monoclinic ZrO2, sulfur substituting for oxygen (S_O), O sublattice position coordinated by 3 Zr atoms, mean separation 2.09 Å, total spin magnetization 1 μB (charge state +5), 0 μB (charge state +4), metastable state of the +4 defect; DD-r2SCAN (remark: it has rearranged away from the named sites; one charge is never the lowest (negative U); an unsure charge correction; the host also self-traps holes; such values missed their lab check); vertical photoionization energy for hole emission from charge state +5: 2.16 eV
monoclinic HfO2, nitrogen at an interstitial site (N_i), N↑ − N↓ equivalent to 0 μB at q = +1 and 1 μB at q = 0, higher-lying local minimum at q = +1; HISS (remark: a lower electronic state was found; such values missed their lab check); vertical photoionization energy for electron emission from charge state 0: 6.06 eV